We ran r2SCAN with HSE06 band edges on a nitrogen-on-oxygen substitution in rhombohedral LaOF (defect formation energy minimized over growth conditions) and found that its defect formation energy at the valence band maximum (q = +3) is -3.10 eV, its defect formation energy at the valence band maximum (q = +2) is -1.93 eV, its defect formation energy at the valence band maximum (q = 0) is 1.85 eV and its defect formation energy at the valence band maximum (q = -1) is 3.99 eV.
We ran r2SCAN+rVV10 with HSE06 band edges on a selenium vacancy in KCu2NbSe4 [No. 40] (4b site (0.25, 0.29, 0.49), under growth conditions most favorable to the defect) (remark: further charges may be stable) and found that its defect formation energy at the valence band maximum (q = +2) is 2.09 eV, its defect formation energy at the valence band maximum (q = +1) is 1.86 eV, its defect formation energy at the valence band maximum (q = 0) is 2.76 eV and its defect formation energy at the valence band maximum (q = -1) is 4.82 eV.
When a lithium-on-calcium substitution in Ca2ZrTiSi2O10 [No. 2] (defect formation energy minimized over growth conditions) is calculated with r2SCAN with HSE06 band edges (remark: further charges may be stable), the defect formation energy at the valence band maximum (q = +2) is 0.53 eV, the defect formation energy at the valence band maximum (q = +1) is 1.29 eV, the defect formation energy at the valence band maximum (q = 0) is 2.25 eV and the defect formation energy at the valence band maximum (q = -1) is 3.36 eV.
When a tin-on-antimony substitution in CdSbS2Cl [No. 62] (defect formation energy minimized over growth conditions) is calculated with r2SCAN with HSE06 band edges (remark: further charges may be stable), the defect formation energy at the valence band maximum (q = +1) is -0.23 eV and the defect formation energy at the valence band maximum (q = -1) is 1.56 eV.